First-principles data

Crystal  System  Theory  Remark  Result
hydroxylated m-ZrO2(-111) surface (4.5 bridging OH/nm²)  tetrakis(dimethylamido)hafnium adsorbed on a full inhibitor layer of acetic acid (bound by AcOH + OH* → C2H3O2* + H2O; 4.5 per nm²), A = 1.33 nm² per cell  ωB97M-V//r²SCAN+rVV10  not checked against measurements  molecular adsorption energy (negative if bound) -1.07 eV
pristine W-terminated WC(0001) surface  reaction Hf(NMe2)4 → C8H23HfN4* + H* (by C-H scission; Hf(NMe2)4 = tetrakis(dimethylamido)hafnium) at a full inhibitor layer of aniline (bound by aniline → C6H6N* + ½ H2; 3.4 per nm²), less one molecule per cell,, A = 0.88 nm² per cell  r²SCAN+rVV10  the layer has a lower form  Bader charge of the reacting W atom at the transition state 1.00 e; Bader charge of the reacting C atom at the transition state 0.17 e; Bader charge of the reacting H atom at the transition state -0.22 e
amorphous HfO2 with 6.7 OH/nm²  reaction O-H* + Hf(NMe2)4 → O-Hf(NMe2)3* + HNMe2 (Hf(NMe2)4 = tetrakis(dimethylamido)hafnium) at a full inhibitor layer of dichlorodimethylsilane (bound by SiMe2Cl2 + H* → SiC2H6Cl* + HCl; 3.3 per nm²), 1.19 nm² supercell, gas pressure 10 Pa  transition-state theory on ωB97M-V//r²SCAN+rVV10  not checked against measurements; a surface atom is drawn up, over an unknown barrier; one patch of a glass that a learned potential made; with estimated vibrations  log10 of the net rate per site in s⁻¹, ignoring competing reactions (150 °C) -29.0; log10 of the net rate per site in s⁻¹, ignoring competing reactions (250 °C) -24.5; log10 of the net rate per site in s⁻¹, ignoring competing reactions (350 °C) -21.4
clean copper (111) surface  dicobalt hexacarbonyl tert-butylacetylene adsorbed on a full inhibitor layer of aniline (bound by aniline → C6H6N* + ½ H2; 5.4 per nm²), less one molecule per cell,, A = 1.48 nm² per cell  transition-state theory on optB88-vdW//r²SCAN+rVV10  not checked against measurements; with estimated vibrations  Arrhenius activation energy of molecular desorption (250 °C) 0.95 eV; log10 of the rate constant of molecular desorption in s⁻¹ (150 °C) 7.6; log10 of the rate constant of molecular desorption in s⁻¹ (250 °C) 9.8; log10 of the rate constant of molecular desorption in s⁻¹ (350 °C) 11.2
wurtzite CoO(0001) with 5.7 bridging OH per nm² (a model of cobalt's native oxide)  reaction O-H* + Ru(tmm)(CO)3 → O-Ru(CO)3(tmm·H)* (Ru(tmm)(CO)3 = tricarbonyl(trimethylenemethane)ruthenium) at a full inhibitor layer of 3-hexyne (bound by hexyne + H* → C6H11*; 2.8 per nm²), 1.40 nm² cell  rev-vdW-DF2//r²SCAN+rVV10  not checked against measurements; from a constrained structure, not a true saddle; this method nearly closes the oxide's gap  transition-state energy (relative to the separated reactants) 3.41 eV; activation barrier (from the adsorbed state) 3.73 eV; shift of the transition-state energy by the inhibitor (inhibited less uninhibited surface, each at its best site) 2.97 eV
amorphous SiO2 with 4.1 OH/nm²  reaction O-H* + Si(NCO)4 → O-Si(NCO)3* + HNCO at a full inhibitor layer of (dimethylamino)trimethylsilane (bound by SiMe3(NMe2) + H* → SiC3H9* + C2H7N; 2.8 per nm²), less one molecule per cell,, A = 1.45 nm² per cell  rev-vdW-DF2//r²SCAN+rVV10  not checked against measurements; one patch of a glass that a learned potential made; the slab has a lower form  transition-state energy (relative to the separated reactants) 0.84 eV; activation barrier (from the adsorbed state) 1.58 eV; shift of the transition-state energy by the inhibitor (inhibited less uninhibited surface, each at its best site) 0.51 eV; reaction energy (from the separated reactants to the adsorbed products) -0.67 eV; reaction energy (from the separated reactants to the separated products) -0.27 eV
bare Ir(111)  MoO2Cl2 adsorbed on a full inhibitor layer of butanethiol (bound by BuSH → C4H9S* + ½ H2; 5.7 per nm²), less one molecule per cell,, 1.59 nm² cell  rev-vdW-DF2//r²SCAN+rVV10  not checked against measurements; the adsorbed precursor is ionized, so this holds only at about one per cell  molecular adsorption energy (negative if bound) -0.81 eV
Si0.5Ge0.5(100) with OH on each dimer's Si and H on its Ge, on alternate sides of the row  reaction O-H* + Ru(EtCp)2 → O-Ru(EtCp)* + EtCpH (Ru(EtCp)2 = bis(ethylcyclopentadienyl)ruthenium), A = 1.22 nm² per cell  r²SCAN+rVV10  not checked against measurements; one random arrangement of the alloy  reaction energy (from the separated reactants to the adsorbed products) 0.30 eV; reaction energy (from the separated reactants to the separated products) 2.05 eV; reaction energy (from the separated reactants to the separated products, with the surface annealed) 1.43 eV; desorption energy of the gaseous product 1.76 eV
clean tantalum (110) surface  reaction SiMe3(NMe2) → SiMe3* + NMe2* (SiMe3(NMe2) = (dimethylamino)trimethylsilane), A = 1.23 nm² per cell  optB88-vdW//r²SCAN+rVV10  r2SCAN+rVV10 missed its lab check on barriers; a higher saddle may lie on the way; an unconfirmed saddle  activation barrier (from the adsorbed state) 0.67 eV; transition-state energy (relative to the separated reactants) -0.37 eV
(110)-oriented silicon terminated with one hydrogen per topmost surface atom  reaction Si-H* + Hf(MeCp)2Me(OMe) → Si-Hf(MeCp)2(OMe)* + CH4 (Hf(MeCp)2Me(OMe) = methoxo(methyl)bis(methylcyclopentadienyl)hafnium), A = 1.25 nm² per cell  rev-vdW-DF2//r²SCAN+rVV10  r2SCAN+rVV10 missed its lab check on barriers  activation barrier (from the adsorbed state) 1.43 eV; transition-state energy (relative to the separated reactants) 0.86 eV
GaN(0001) surface terminated by OH on three quarters of the top Ga and by H2O on the remaining quarter  reaction O-H* + MoO2Cl2 → O-MoO2Cl* + HCl, 1.05 nm² supercell, gas pressure 10 Pa  transition-state theory on ωB97M-V//r²SCAN+rVV10  r2SCAN+rVV10 missed its lab check on sticking probabilities; a lower path may exist; other bonds change too; the polar slab has an unscreened field; the slab has a lower form  log10 of the reverse rate constant in s⁻¹ (250 °C) 9.9; log10 of the reaction probability per collision (250 °C) -4.2
disordered RuO2 layer on Ru(0001), with 3.8 OH per nm² (a model of ruthenium's native oxide)  reaction C3H9OSi* + H* → C3H10OSi at a full inhibitor layer of (dimethylamino)trimethylsilane (bound by SiMe3(NMe2) + H* → SiC3H9* + C2H7N; 2.5 per nm²), 1.57 nm² cell  transition-state theory on optB88-vdW//r²SCAN+rVV10  r2SCAN+rVV10 missed its lab check on layers' densities and losses; its electronic state is in doubt; one patch of a glass that a learned potential made  Arrhenius activation energy of the forward reaction (250 °C) 0.51 eV; log10 of the rate constant of the forward reaction in s⁻¹ (250 °C) 8.4; log10 of the reverse rate constant in s⁻¹ (250 °C) 10.0; Arrhenius activation energy of desorption of the gaseous product (250 °C) 1.56 eV; log10 of the rate constant of desorption of the gaseous product in s⁻¹ (250 °C) 3.7
bare TiN(100)  bis(1-dimethylamino-2-propoxo)copper adsorbed on a full inhibitor layer of aniline (bound by aniline → C6H6N* + ½ H2; 4.5 per nm²), 1.78 nm² cell, gas at 10 Pa  transition-state theory on rev-vdW-DF2//r²SCAN+rVV10  not checked against measurements; its electronic state is in doubt; with estimated vibrations  log10 of the equilibrium fractional coverage by the intact molecule, ignoring reactions (250 °C) -10.0
bare Mo(110)  reaction [C4H9O3P]H* + MoF6 → [C4H9O3P]MoF5* + HF at a full inhibitor layer of butylphosphonic acid (bound by BuPO3H2 → PC4H10O3* + ½ H2; 5.9 per nm²), less one molecule per cell,, 1.54 nm² cell  r²SCAN+rVV10  not checked against measurements; the reference layer relaxed to a lower form  reaction energy (from the separated reactants to the separated products) -1.11 eV
a-WO3 surface (4.1 OH nm⁻²) representing the native oxide of tungsten  reaction O-H* + Mo(MeCp)(CO)2(NO) → O-Mo(CO)2(NO)* + MeCpH (Mo(MeCp)(CO)2(NO) = dicarbonyl(methylcyclopentadienyl)(nitrosyl)molybdenum), A = 1.46 nm² per cell  rev-vdW-DF2//r²SCAN+rVV10  not checked against measurements; one patch of a glass that a learned potential made  reaction energy (from the separated reactants to the adsorbed products) -0.46 eV; reaction energy (from the separated reactants to the separated products) 0.23 eV; desorption energy of the gaseous product 0.70 eV
clean cobalt (0001) surface  reaction [C4H9O3P]H* + MoO2Cl2 → [C4H9O3P]MoOCl2(OH)* at a full inhibitor layer of butylphosphonic acid (bound by BuPO3H2 → PC4H10O3* + ½ H2; 5.4 per nm²), less one molecule per cell,, 1.47 nm² supercell, gas pressure 10 Pa  transition-state theory on optB88-vdW//r²SCAN+rVV10  not checked against measurements; from a constrained structure, not a true saddle; the product can fall back, so it assumes a further step that takes 1 s; the top may be a constrained point on the way into the layer; with estimated vibrations  log10 of the net rate per site in s⁻¹, ignoring competing reactions (250 °C) -3.1; log10 of the net rate per site in s⁻¹, ignoring competing reactions (400 °C) -5.4; log10 of the net rate per site in s⁻¹, ignoring competing reactions (550 °C) -6.8
a-TiO2 (4.1 OH/nm²) bearing O-Mo(PhEt)(PhEt·H)* formed by O-H* + Mo(PhEt)2 → O-Mo(PhEt)(PhEt·H)*  reaction Mo(PhEt)(PhEt·H)* + H2 → MoH(PhEt)* + PhEt·H2, 1.46 nm² supercell, gas pressure 10 Pa  transition-state theory on HSE06-D3(BJ)//r²SCAN+rVV10  not checked against measurements; one patch of a glass that a learned potential made; other bonds change too; the precursor's own reaction is doubtful  Arrhenius activation energy of desorption of the gaseous product (250 °C) 0.89 eV; log10 of the rate constant of desorption of the gaseous product in s⁻¹ (250 °C) 10.5
clean ruthenium (0001) surface  reaction Ru(EtCp)2 → C14H17Ru* + H* (by C-H scission; Ru(EtCp)2 = bis(ethylcyclopentadienyl)ruthenium) at a full inhibitor layer of p-toluidine (bound by toluidine → C7H8N* + ½ H2; 1.9 per nm²), 1.57 nm² supercell, gas pressure 10 Pa  transition-state theory on optB88-vdW//r²SCAN+rVV10  not checked against measurements; with estimated vibrations  Arrhenius activation energy of the reaction from the adsorbed state (250 °C) 1.59 eV; log10 of the rate constant of the reaction from the adsorbed state in s⁻¹ (250 °C) -2.5; log10 of the reverse rate constant in s⁻¹ (250 °C) 8.5; log10 of the reaction probability per collision (250 °C) -12.0
W(110) with a (2×1) overlayer of 0.5 ML O in threefold hollow sites  reaction Ru(tmm)(CO)3 → Ru(CO)3* + tmm* (Ru(tmm)(CO)3 = tricarbonyl(trimethylenemethane)ruthenium), A = 1.13 nm² per cell  RPBE//r²SCAN+rVV10  not checked against measurements  reaction energy (from the separated reactants to the adsorbed products, with the surface annealed) 0.28 eV
amorphous Si2N2O slab bearing NH2 (1.7 nm⁻²), OH (3.4 nm⁻²) and NH (3.4 nm⁻²)  reaction N-H* + Ru(PhEt)(Et-chd) → N-Ru(Et-chd)(PhEt·H)* (Ru(PhEt)(Et-chd) = (1-ethyl-1,4-cyclohexadiene)(ethylbenzene)ruthenium), A = 1.18 nm² per cell  optB88-vdW//r²SCAN+rVV10  r2SCAN+rVV10 missed its lab check on barriers; a lower path may exist; crowded by its periodic images; its edge-sharing tetrahedra may be unusually reactive; one patch of a glass that a learned potential made; the slab has a lower form  activation barrier (from the adsorbed state) 1.99 eV; transition-state energy (relative to the separated reactants) 0.81 eV
uncovered cubic TaN(100) in a distorted form  reaction RuCpEt(CO)2 → RuC9H10O2* (in which its C bonds to the surface's N; RuCpEt(CO)2 = dicarbonyl(cyclopentadienyl)(ethyl)ruthenium), A = 1.54 nm² per cell  r²SCAN+rVV10  a structure isn't fully relaxed; the ideal slab's distortion is peculiar to this cell  Bader charge of the reacting N atom at the transition state -1.58 e; Bader charge of the reacting H atom at the transition state -0.03 e
Cu2O(100) with 5.6 bridging OH per nm² (a model of copper's native oxide), carrying the product of O-H* + MoOF4 → O-MoOF3* + HF  reaction MoOF3* + H2 → MoHOF2* + HF, 1.43 nm² cell, gas at 10 Pa  transition-state theory on r²SCAN+rVV10  not checked against measurements; the precursor's own reaction is doubtful  log10 of the net rate per site in s⁻¹, ignoring competing reactions (150 °C) -11.8; log10 of the net rate per site in s⁻¹, ignoring competing reactions (250 °C) -8.5; log10 of the net rate per site in s⁻¹, ignoring competing reactions (350 °C) -6.4; log10 of the net rate per site in s⁻¹, ignoring competing reactions (450 °C) -5.0
bare Mo(110) versus β-Si3N4(0001) with 6.0 Cl and 6.0 NH per nm²  initial uptake of MoCl5 with no inhibitor, at 10 Pa precursor  transition-state theory on rev-vdW-DF2//r²SCAN+rVV10 (no better than guessing on published processes)  this method missed its lab check on sticking probabilities; first steps on ideal surfaces, not a film's selectivity; this approach missed its lab check on selectivity; uptake on Mo(110) may be too high  log10 of the uptake rate on Mo(110) over that on chlorinated Si3N4 (250 °C) 19.1; log10 of the uptake rate on Mo(110) over that on chlorinated Si3N4 (400 °C) 16.0
ZnO(0001) (wurtzite, hydroxylated, bridging OH 5.6/nm²)  HfCl4 adsorbed on a full inhibitor layer of aniline (bound by aniline + OH* → C6H6N* + H2O; 4.9 per nm²), less one molecule per cell,, 1.44 nm² supercell, gas pressure 10 Pa  transition-state theory on rev-vdW-DF2//r²SCAN+rVV10  not checked against measurements; the polar slab has an unscreened field; with estimated vibrations  log10 of the equilibrium fractional coverage by the intact molecule, ignoring reactions (250 °C) -8.9
amorphous Si3N4 with 4.3 NH2 and 4.3 NH per nm²  reaction N-H* + Y(MeCp)3 → N-Y(MeCp)2* + MeCpH (Y(MeCp)3 = tris(methylcyclopentadienyl)yttrium), 1.16 nm² cell  optB88-vdW//r²SCAN+rVV10  r2SCAN+rVV10 missed its lab check on barriers; its edge-sharing tetrahedra may be unusually reactive; one patch of a glass that a learned potential made; the reference surface relaxed to a lower form; the slab has a lower form  activation barrier (from the adsorbed state) 1.17 eV; transition-state energy (relative to the separated reactants) -0.56 eV
Ge(100)-(2×1), with one H on each dimer atom versus methylated amorphous SiO2 (a model of SiOCH), with 2.8 Si-CH3 and 1.4 OH per nm²  initial uptake of bis(ethylcyclopentadienyl)ruthenium with no inhibitor, at 10 Pa precursor  transition-state theory on r²SCAN+rVV10 (no better than guessing on published processes)  this method missed its lab check on sticking probabilities; first steps on ideal surfaces, not a film's selectivity; one patch of a glass that a learned potential made; the slab may have a lower form; this approach missed its lab check on selectivity; uptake on SiOCH may be too high  log10 of the uptake rate on H-terminated Ge over that on SiOCH (250 °C) 1.7; log10 of the uptake rate on H-terminated Ge over that on SiOCH (350 °C) 1.5
bare (010) surface plane of NiSi (Pnma indexing, shortest cell edge along b)  reaction Ru(dmbd)(CO)3 → C9H9O3Ru* + H* (by C-H scission; Ru(dmbd)(CO)3 = tricarbonyl(2,3-dimethylbutadiene)ruthenium), 1.13 nm² supercell, gas pressure 10 Pa  transition-state theory on rev-vdW-DF2//r²SCAN+rVV10  this method missed its lab check on sticking probabilities; a lower path may exist; a lower, reacted state exists; assumes that the H is carried off; includes a rearrangement of the surface; the slab has a lower form  log10 of the net rate per site in s⁻¹, ignoring competing reactions (150 °C) 0.7; log10 of the net rate per site in s⁻¹, ignoring competing reactions (250 °C) 2.4; log10 of the net rate per site in s⁻¹, ignoring competing reactions (350 °C) 1.6; log10 of the net rate per site in s⁻¹, ignoring competing reactions (450 °C) 0.9
product state of O-H* + Ru(cymene)(chd) → O-Ru(cymene)(chd·H)* on amorphous Ta2O5 with 4.7 OH per nm²  H2 adsorbed, 1.27 nm² supercell, gas pressure 10 Pa  transition-state theory on r²SCAN+rVV10  not checked against measurements; one patch of a glass that a learned potential made; the slab has a lower form  log10 of the equilibrium fractional coverage by the intact molecule, ignoring reactions (250 °C) -7.8
bare NiAl(110) slab  reaction Ru(EtCp)2 → C14H17Ru* + H* (by C-H scission; Ru(EtCp)2 = bis(ethylcyclopentadienyl)ruthenium), A = 0.92 nm² per cell  rev-vdW-DF2//r²SCAN+rVV10  not checked against measurements  reaction energy (from the separated reactants to the adsorbed products) -0.28 eV
bare Rh(111)  reaction SiMe3(NMe2) → C5H14NSi* + H* (by C-H scission; SiMe3(NMe2) = (dimethylamino)trimethylsilane), 0.99 nm² cell  r²SCAN+rVV10  r2SCAN+rVV10's magnetism here may be an artefact  C-H distance at the transition state (a bond that the reaction breaks) 1.45 Å; lower bound on the transition state's imaginary frequency 803 cm-1; zero-point correction to the transition-state energy (relative to the separated reactants) -0.14 eV
bare β-Mo2N(001)  reaction SiMe3(NMe2) → C5H14NSi* + H* (by C-H scission, on the surface's metal atoms; SiMe3(NMe2) = (dimethylamino)trimethylsilane), 1.44 nm² supercell, gas pressure 10 Pa  transition-state theory on rev-vdW-DF2//r²SCAN+rVV10  this method missed its lab check on sticking probabilities; assumes that the H is carried off; its electronic state is in doubt; r2SCAN+rVV10's magnetism here may be an artefact; the slab has a lower form  log10 of the net rate per site in s⁻¹, ignoring competing reactions (150 °C) 4.4; log10 of the net rate per site in s⁻¹, ignoring competing reactions (250 °C) 4.3; log10 of the net rate per site in s⁻¹, ignoring competing reactions (350 °C) 3.8; log10 of the net rate per site in s⁻¹, ignoring competing reactions (450 °C) 3.0